TiNbO4 (space group Cmmm), (010) surface, 10.1 Å film; r²SCAN; density of states within about 0.2 eV of the Fermi energy: 0.574 states/eV per atom
TaReSi4 (space group C2/m), (100) surface, 7.9 Å film; vdW-DF2; density of states within about 0.2 eV of the Fermi energy: 0.569 states/eV per atom
Na2LiTe3 (space group Cmcm), (100) surface, 14.1 Å film; GGA-PBEsol; density of states within about 0.2 eV of the Fermi energy: 0.363 states/eV per atom
Cu(001) slab (space group Fm-3m, No. 225), 5.4 Å film; rVV10; density of states within about 0.2 eV of the Fermi energy: 0.328 states/eV per atom
CrFeTe2 (space group P-3m1, No. 164); GGA-PBEsol; density of states within about 0.2 eV of the Fermi energy: 0.475 states/eV per atom; avg. Fermi velocity vF: 3.889 10⁵ m/s; DOS spin polarization near EF: 68.88 %; maximum site-projected spin moment: 3.005 Bohr magnetons
CaN2(100) slab (space group I4/mmm, No. 139), 7.1 Å film; GGA-PBEsol; density of states within about 0.2 eV of the Fermi energy: 0.463 states/eV per atom
β-NiH; GGA-PBEsol; density of states within about 0.2 eV of the Fermi energy: 0.397 states/eV per atom; avg. Fermi velocity vF: 4.246 10⁵ m/s
Ni3Al4(001) slab (space group C2/m, No. 12), 4.6 Å film; GGA-PBEsol; density of states within about 0.2 eV of the Fermi energy: 0.650 states/eV per atom
hcp Ir (space group P63/mmc); rSCAN; density of states within about 0.2 eV of the Fermi energy: 1.158 states/eV per atom
YTiSi (space group P4/nmm), (100) surface, 6.1 Å film; GGA-PBE; density of states within about 0.2 eV of the Fermi energy: 1.014 states/eV per atom; DOS spin polarization near EF: 5.49 %; maximum site-projected spin moment: 0.408 Bohr magnetons
ordered SnSi1.5Ge1.5C (space group Cm, No. 8); DFT-LDA; density of states within about 0.2 eV of the Fermi energy: 0.098 states/eV per atom
phi-AgIn2 (space group I4/mcm), (101) surface, 13.4 Å film; PW91 (remark: doubtful); density of states within about 0.2 eV of the Fermi energy: 0.429 states/eV per atom
NbMo (space group P2/m), (100) surface, 3.7 Å film; GGA-PBEsol; density of states within about 0.2 eV of the Fermi energy: 1.150 states/eV per atom
Ga13C2, (0001)-oriented slab, about 12 Å thick; GGA-PBEsol; density of states within about 0.2 eV of the Fermi energy: 0.243 states/eV per atom
AuBi2, (111)-oriented slab, about 8 Å thick; RPBE; density of states within about 0.2 eV of the Fermi energy: 0.436 states/eV per atom
FeB-type TiSi(010) slab (space group Pnma, No. 62), 9.1 Å film; GGA-PBE; density of states within about 0.2 eV of the Fermi energy: 0.587 states/eV per atom
ZrMo2S6 (space group Cm), sheet, 2 layers; PBE+D3(BJ); density of states within about 0.2 eV of the Fermi energy: 0.584 states/eV per atom
HfZrTiN3(11-20) slab (space group P3m1, No. 156), 4.7 Å film; optB88-vdW; density of states within about 0.2 eV of the Fermi energy: 0.618 states/eV per atom
SnCuO2 (space group P4mm, No. 99); PBE+D3; density of states within about 0.2 eV of the Fermi energy: 0.412 states/eV per atom; avg. Fermi velocity vF: 3.561 10⁵ m/s
C40 TaSi2(0001) slab (space group P6222, No. 180), 6.6 Å film; GGA-PBE; density of states within about 0.2 eV of the Fermi energy: 0.867 states/eV per atom
CsCl-type MgRh (space group Pm-3m), (110) surface, 8.7 Å film; GGA-PBE; density of states within about 0.2 eV of the Fermi energy: 0.913 states/eV per atom
RuCoAl2 (space group P4/mmm, No. 123); r²SCAN; density of states within about 0.2 eV of the Fermi energy: 0.483 states/eV per atom; avg. Fermi velocity vF: 4.543 10⁵ m/s
Ni, (0001)-oriented slab, about 12 Å thick; GGA-PBEsol; density of states within about 0.2 eV of the Fermi energy: 2.008 states/eV per atom; DOS spin polarization near EF: -83.06 %; maximum site-projected spin moment: 0.665 Bohr magnetons
Mn3Ir, (0001)-oriented slab, about 8 Å thick; PW91; density of states within about 0.2 eV of the Fermi energy: 1.125 states/eV per atom
WTe2 (space group Pmn21), sheet, 2 layers; DFT-LDA; density of states within about 0.2 eV of the Fermi energy: 0.187 states/eV per atom
orthorhombic PdSi(001) slab, 9.1 Å film; GGA-PBEsol; density of states within about 0.2 eV of the Fermi energy: 0.451 states/eV per atom
Ta2WSi6 (space group C222, No. 21); GGA-PBEsol; density of states within about 0.2 eV of the Fermi energy: 0.291 states/eV per atom
ZrSeTe (space group P3m1, No. 156), nanosheet, 2 layers; PBE+SOC; density of states within about 0.2 eV of the Fermi energy: 0.265 states/eV per atom
YTi2Ga4(101) slab (space group I4/mmm, No. 139), 8.3 Å film; r²SCAN; density of states within about 0.2 eV of the Fermi energy: 0.705 states/eV per atom
TiSi2, (001)-oriented slab, about 11 Å thick; GGA-PBEsol; density of states within about 0.2 eV of the Fermi energy: 0.557 states/eV per atom
ordered W0.5Mo0.5(100) slab (space group Cmmm, No. 65), 9.4 Å film; GGA-PBEsol; density of states within about 0.2 eV of the Fermi energy: 1.012 states/eV per atom
PtPdGeSi (space group Pmc21); GGA-PBEsol; density of states within about 0.2 eV of the Fermi energy: 0.255 states/eV per atom